Crystal  System  Method  Remark  Result
clean TiN(100) surface  surface Ti atom (bonded to 5 N, and to O of the adsorbate; 0.1 Å below the adsorbate-free surface's top heavy atom; one of 2 alike) beside intact adsorbed hexafluoroacetylacetone (enol), areal coverage of 0.86 per square nanometer  PBEsol ΔSCF on r2SCAN+rVV10 geometries  its lab check passed, but had no case like this; at best metastable, as a reacted form is lower  core-level Ti 2p3/2 binding-energy shift (relative to the substrate's own line) 0.22 eV
bare C54-TiSi2(001)  surface Ti atom (bonded to 2 H and 8 Si, and to C of the adsorbate; level with the adsorbate-free surface's top heavy atom) beside intact adsorbed Pt(MeCp)Me3, coverage 0.64 per nm²  r2SCAN ΔSCF on r2SCAN+rVV10 geometries  its lab check passed, but had no case like this; the thin slab distorts; the surface is metastable, as it has a lower form; partly dissociated, with a bond stretched by over 18%; at best metastable, as a reacted form is lower  core-level Ti 2p3/2 binding-energy shift (relative to the substrate's own line) 0.67 eV; initial-state part of the Ti 2p3/2 shift (relative to the substrate's own line) 1.02 eV; final-state (screening) part of the Ti 2p3/2 shift (relative to the substrate's own line) -0.35 eV